First-principles data

We ran PBE on PdPtNi$_2$Ge$_2$Si$_2$ (Pm) (remark: doubtful: it includes the strain energy of another functional's geometry) and found that its ΔH$_f$ is -0.4 eV/atom.

When a free-standing 2D crystal of YBr (P-3m1) (1 monolayer) is calculated with PET-OMat-S (machine-learned potential) (remark: doubtful: it includes the strain energy of another functional's geometry), the ΔH$_f$ is -1.3 eV/atom.

We ran r2SCAN on ordered W$_{0.5}$Mo$_{0.5}$O$_3$ (P4cc) (remark: doubtful: it includes the strain energy of another functional's geometry) and found that its ΔH$_f$ is -2.2 eV/atom.

When Na2AlInSi4O12 (C2) is calculated with PBE, the ΔH$_f$ is -2.6 eV/atom.

When TaNbTe8 (P422) is calculated with LDA, the ΔH$_f$ is -0.3 eV/atom.

We ran SevenNet-0 (machine-learned potential) on Al2NP (R-3m) and found that its ΔH$_f$ is -0.5 eV/atom.

When Li$_2$CO$_3$ (C2/m) is calculated with PBE (remark: doubtful: it includes the strain energy of another functional's geometry), the ΔH$_f$ is -1.8 eV/atom. Experimentally, Li2CO3 (C2/c) has a formation enthalpy of -1215.9 kJ/mol (298 K).

When GaAlO$_3$ (R32) is calculated with PBE, the ΔH$_f$ is -2.4 eV/atom.